Task: estimate the RPBE result for B at the Σ9 (221)[1-10] symmetric tilt grain boundary in bcc Mo (one solute atom per 0.89 nm²) (remark: the same calculation in r2SCAN missed its lab check).
Answer: min E_seg vs. interstitial solute in bulk Mo (E_seg < 0: segregation favored) -2.60 eV

Q: What does DFT (PBEsol) give for N at the coincidence interface of Mo(110) with N-terminated TiN(111) (one solute per 0.98 nm² of interface, lattice-matched at 14:13 surface cells with a 0.8° twist, mismatch strain of 0.2% and -2.7% taken up by TiN) (remark: not checked against measurements; an idealized interface, with no sites tried inside the TiN)?
A: The min E_seg vs. interstitial solute in bulk Mo (E_seg < 0: segregation favored) is -1.69 eV.